CaMnCoP2 in I-4m2 by MS-B86bl → DOS within ~0.2 eV of EF 0.409 states/eV per atom
L10 AuCu in P4/mmm, +2% uniaxial strain along [110] by DFT (PBEsol) → DOS within ~0.2 eV of EF 0.302 states/eV per atom, average band velocity magnitude at EF 9.370 10⁵ m/s, strain energy 1.238 meV per atom, uniaxial normal stress (compression negative) 1.578 GPa
tin silicide SnSi2 in Imma by DFT-LDA → DOS within ~0.2 eV of EF 0.120 states/eV per atom
Ga2NAs in P3m1, (0001) in-plane biaxial strain of -1% by rMS-RPBEl → DOS within ~0.2 eV of EF 0.138 states/eV per atom, strain energy 1.178 meV per atom, average in-plane stress (tensile positive) -1.278 GPa
AlB2-type WB2 by rev-vdW-DF2+SOC → DOS within ~0.2 eV of EF 0.464 states/eV per atom
WHfNbO6 in P312, on the lattice of WHfTiO6 by PBEsol+SOC → DOS within ~0.2 eV of EF 0.738 states/eV per atom
intermetallic WMo2Ru5 in Fmm2 by r2SCAN+SOC → DOS within ~0.2 eV of EF 0.729 states/eV per atom
MoVS3Te in P3m1 by SCAN+rVV10 → DOS within ~0.2 eV of EF 0.133 states/eV per atom, spin polarization near the Fermi level -55.09 %, highest spin magnetic moment among all atomic sites 0.898 μ_B
intermetallic LaScNi2Sn2 in P-3m1 by DFT-LDA → DOS within ~0.2 eV of EF 0.485 states/eV per atom
intermetallic LaCuIn3 in I4mm by DFT (PBEsol) → DOS within ~0.2 eV of EF 0.329 states/eV per atom, G_VRH 30.39 GPa, Young's modulus (Voigt–Reuss–Hill average) 79.90 GPa, single-crystal elastic constant C11 106.5 GPa, single-crystal elastic constant C12 39.02 GPa, single-crystal elastic constant C13 65.48 GPa
tin lead silicide Sn2PbSi in P-6m2, keeping the Sn2GeSi lattice by DFT (r2SCAN) → DOS within ~0.2 eV of EF 0.172 states/eV per atom
intermetallic Hf3Mo2Pd in P4/mmm by BLYP → DOS within ~0.2 eV of EF 0.954 states/eV per atom
VTiSiGe3 in C2 by HSE12+SOC → DOS within ~0.2 eV of EF 0.238 states/eV per atom
Co3Al2B2 in Cmmm by r2SCAN+rVV10 → DOS within ~0.2 eV of EF 0.615 states/eV per atom
Ru2Ni2GeSi in P4mm, on the lattice of Pt2Ni2GeSi by DFT (PBEsol) → DOS within ~0.2 eV of EF 1.165 states/eV per atom, spin polarization near the Fermi level -19.93 %, highest spin magnetic moment among all atomic sites 0.636 μ_B, intraband plasma frequency ωp (isotropic average) 3.390 eV, ab-plane unscreened plasma frequency 3.522 eV, intraband plasma energy for polarisation parallel to the c axis 3.110 eV
WAl4 in I4/m by optB88-vdW → DOS within ~0.2 eV of EF 0.509 states/eV per atom